DFT results

With r2SCAN, we obtain for a thin (110)-oriented layer of MnRhTe (roughly 11 angstroms thick, using the ordered phase's crystallographic axes, outermost manganese atoms replaced by nickel) a magnetic moment of 0.81 μB/atom.
With HSE06, we obtain for a thin (010)-oriented layer of CaIr₂B₂ (approximately 9 Å thick, with Gd on the outermost Ca sites) a magnetic moment of 0.71 μB/atom.
With HSE06, we obtain for the (010) WVO₄ surface (Pmn2₁, No. 31) (9.4 Å thick) (remark: doubtful: the k-mesh, or the interpolation on it, may be too coarse) a magnetic moment of 0.29 μB/atom.
With LDA, we obtain for the (110) surface of TiMnIrSn (F-43m) (4.4 Å film) (remark: doubtful) a magnetic moment of 0.68 μB/atom.